First-principles data

Within ωB97M-V//r2SCAN+rVV10, the reaction La* + 3 Cl* + 2 Hacnac(g) → La vacancy + LaCl(acnac)2(g) + 2 HCl(g) (acnac = 4-iminopent-2-en-2-olate) at a top La atom (originally bonded to 8 Cl) on (10-10)-oriented LaCl3 surface (1.96 nm² cell) (remark: r2SCAN+rVV10 missed its lab check on which materials etch) is found to have an overall reaction energy per atom removed of 5.17 eV. The reaction Zr* + 4 F* + NH3(g) → Zr vacancy + ZrF3(NH2)(g) + HF(g) at a top Zr atom (originally bonded to 6 F; already out on the surface, 6.4 Å from its lattice site) on fluorinated monoclinic ZrO2(-111), with 18.0 F per nm² (in a rebuilt form of the surface, 1.33 nm² cell) was studied in rev-vdW-DF2//r2SCAN+rVV10 (remark: r2SCAN+rVV10 missed its lab check on which materials etch; the surface has many rebuilt forms, and lower ones may exist; the surface is metastable, as it has a lower form), where its overall reaction energy per atom removed equals 3.23 eV. The reaction Sn* + 4 F* + 2 HNMe2(g) → Sn vacancy + SnF2(NMe2)2(g) + 2 HF(g) at a top Sn atom (originally bonded to 5 O and 1 F) on fluorinated rutile SnO2(110) (9.3 F/nm²) (1.29 nm² cell) was studied in HSE06-D3(BJ)//r2SCAN+rVV10 (remark: r2SCAN+rVV10 missed its lab check on which materials etch; sensitive to the slab's thickness), where its overall reaction energy per atom removed equals 6.41 eV. The etch reaction 1/2 Ga2O3(s) + 3 HCl(g) + 2 PEt3(g) → GaCl3(PEt3)2(g) + 1.5 H2O(g) of Ga2O3 bulk (space group C2/m) was studied in RPBE//r2SCAN+rVV10 (remark: only r2SCAN+rVV10 has a lab check's verdict), where its overall reaction energy per atom removed equals -2.08 eV. The etch reaction GaF3(s) + 2 iPrOH(g) → GaF(OiPr)2(g) + 2 HF(g) of GaF3 bulk (space group R-3c) was studied in RPBE//r2SCAN+rVV10 (remark: only r2SCAN+rVV10 has a lab check's verdict), where its overall reaction energy per atom removed equals 1.73 eV. Within HSE06-D3(BJ)//r2SCAN+rVV10, the reaction Al* + 3 HCl(g) + 2 CH3CN(g) → Al vacancy holding 3 H + AlCl3(CH3CN)2(g) at a top Al atom (originally bonded to 3 O) on pristine α-Al2O3(0001) (1.37 nm² cell) (remark: not checked against measurements) is found to have an overall reaction energy per atom removed of -2.89 eV. Within RPBE//r2SCAN+rVV10, the reaction Cu* + Cl* + NH3(g) → Cu vacancy + CuCl(NH3)(g) at a top Cu atom (originally bonded to 3 Cl) on (110)-oriented CuCl surface (1.60 nm² cell) (remark: not checked against measurements; the whole slab distorted, so it may not be the real surface) is found to have an overall reaction energy per atom removed of -0.07 eV. Within HSE06-D3(BJ)//r2SCAN+rVV10, the reaction Al* + 3 F* + Hdmae(g) → Al vacancy + AlF2(dmae)(g) + HF(g) (dmae = 2-dimethylaminoethoxide) at a top Al atom (originally bonded to 5 F) on 5-coordinate surface site on α-AlF3(01-12) (1.92 nm² cell) (remark: r2SCAN+rVV10 missed its lab check on which materials etch) is found to have an overall reaction energy per atom removed of 4.35 eV. Within HSE06-D3(BJ)//r2SCAN+rVV10, the reaction Zn* + 2 F* + 2 CH4(g) → Zn vacancy + Zn(CH3)2(g) + 2 HF(g) at a top Zn atom (originally bonded to 5 F) on (101)-oriented ZnF2 surface (1.32 nm² cell) (remark: r2SCAN+rVV10 missed its lab check on which materials etch) is found to have an overall reaction energy per atom removed of 5.11 eV. The reaction Fe* + 2 HCl(g) + 2 NH3(g) → FeCl2(NH3)2(g) + H2(g) at the added Fe atom (originally bonded to 4 Fe) on Fe(110) with an adatom (1.44 nm² cell) was studied in r2SCAN+rVV10 (remark: not checked against measurements), where its overall reaction energy per atom removed equals -2.18 eV. Within rev-vdW-DF2//r2SCAN+rVV10, the etch reaction Ni(s) + 2 HCl(g) + 2 NH3(g) → NiCl2(NH3)2(g) + H2(g) of Ni bulk (space group Fm-3m) (remark: only r2SCAN+rVV10 has a lab check's verdict; another spin state is close in energy) is found to have an overall reaction energy per atom removed of -1.18 eV. The reaction Y* + 3 F* + Si(CH3)3(OCH3)(g) → Y vacancy + YF2(OCH3)(g) + SiF(CH3)3(g) at a top Y atom (originally bonded to 3 O and 3 F) on fluorinated bixbyite Y2O3(111), with 3.1 F per nm² (1.94 nm² cell) was studied in ωB97M-V//r2SCAN+rVV10 (remark: r2SCAN+rVV10 missed its lab check on which materials etch), where its overall reaction energy per atom removed equals 9.04 eV. The reaction Hf* + 4 F* + 3 H2(g) → Hf vacancy + HfH3F(g) + 3 HF(g) at a top Hf atom (originally bonded to 6 F) on (-111)-oriented HfF4 surface (1.78 nm² cell) was studied in r2SCAN+rVV10 (remark: this method missed its lab check on which materials etch), where its overall reaction energy per atom removed equals 9.95 eV. Within ωB97M-V//r2SCAN+rVV10, the reaction In* + 3 F* + NH3(g) → In vacancy + InF2(NH2)(g) + HF(g) at a top In atom (originally bonded to 3 O and 3 F) on In2O3(111) (bixbyite, Ia-3, fluorinated surface, 3.4 F/nm²) (1.78 nm² cell) (remark: r2SCAN+rVV10 missed its lab check on which materials etch) is found to have an overall reaction energy per atom removed of 6.97 eV. Within ωB97M-V//r2SCAN+rVV10, the reaction Ni* + 2 F* + PMe3(g) → Ni vacancy + NiF2(PMe3)(g) at a top Ni atom (originally bonded to 5 F) on (110)-oriented NiF2 surface (1.20 nm² cell) (remark: not checked against measurements; a structure isn't fully relaxed; another spin state is close in energy) is found to have an overall reaction energy per atom removed of 4.39 eV. Within HSE06-D3(BJ)//r2SCAN+rVV10, the reaction Zr* + 4 F* + 2 THF(g) → ZrF4(THF)2(g) at the added Zr atom (originally bonded to 6 F) on β-ZrF4(100) + 1 ZrF4 unit (1.54 nm² cell) (remark: not checked against measurements) is found to have an overall reaction energy per atom removed of -0.08 eV.